DFT results

formula & symmetry & functional & formation enthalpy [eV atom⁻¹] \\
\hline
Fe$_2$Rh$_3$ & I4/mmm & r2SCAN meta-GGA & -0.18 \\
Al$_2$EuH$_8$ & I4/m & r2SCAN meta-GGA & -0.20 \\